Compound; Space group; System; Theory; Remark; Result
monoclinic InAl2Sb3; Cm; neutral indium vacancy defect (Vac_In), 30-atom cell, from the pure elements; PBEsol+D3(BJ); doubtful: it includes the strain energy of another functional's geometry; ΔE_f 2.76 eV
cubic YbTe; Fm-3m; (001) face, 6.2 Å film; HSE03; 4f levels left out; calculated minimum direct band gap 2.497 eV
tetragonal Li4PbSe2I2; P4/mmm; neutral lead vacancy defect (Vac_Pb), 36-atom cell, from the pure elements; PBE+D3; doubtful: it includes the strain energy of another functional's geometry; ΔE_f 2.69 eV
body-centered cubic Mo; -; iron on a lattice site (Fe_Mo), 3.12% Fe; PBE; -; "unit-cell parameter a 3.155 angstrom; ⟨d⟩ from the doped site to its 8 NNs 2.730 angstrom; volume change per atom -0.719 %"
cubic MgZnIn4S8; F-43m; -; PBE; doubtful; direction-averaged hole mass m_h (harmonic mean) 1.141 mₑ
Ta2NbCo9; P-3m1; -; PET-OMat-S (machine-learned potential); -; compression modulus 217 GPa
trigonal Ta2CuS4; P3m1; bromine dopant on a sulfur site (Br_S) (site 3 of 4), 1 in 16; PBE+D3(BJ); -; "unit-cell parameter a 3.326 angstrom; unit-cell parameter c 12.65 angstrom; ⟨d⟩ from the doped site to its 3 NNs 2.643 angstrom; volume change per atom 0.869 %"
CuSbS2; Pmn21; (100) surface, 7.7 Å film; PBE; doubtful: it includes the strain energy of another functional's geometry; surface energy γ 0.08 J m-2
tetragonal LaSi2NbO8; I-4m2; -; PBEsol; -; calculated bandgap energy 2.38 eV
trigonal CdMgSTe; P3m1; (11-20) face, 8.6 Å film; PBE+D3; -; CBM depth below vacuum 3.59 eV
GeBiSbTe4; R3m; sheet, 1 layer; r²SCAN; doubtful: it includes the strain energy of another functional's geometry; formation energy from the elements -0.12 eV per atom
monoclinic Se2S; C2; -; PBE+D3(BJ); -; alloy formation energy referenced to the P3121 phases of selenium and sulfur 22.28 meV per atom
MgCd2Zn3O6; P3m1; B substituting for Zn (site 2 of 3), 1 in 9; MACE-MPA-0 (machine-learned potential); -; ΔE_sub -0.80 eV
CdI2-type FeBr2; -; sheet, 1 layer; rev-vdW-DF2; -; "D(E) averaged from about 0.2 eV below to about 0.2 eV above E_F 0.939 states/eV per atom; spin polarization near the Fermi level -100 %; maximum atom-resolved spin moment 3.452 μ_B"
monoclinic GaAl2; C2/c; (001) face, 11.5 Å film; LDA; doubtful; D(E) averaged from about 0.2 eV below to about 0.2 eV above E_F 0.549 states/eV per atom
orthorhombic CaCdS2O8; Amm2; (010) face, 10.4 Å film; revPBE+D3(BJ); -; ionization energy 7.41 eV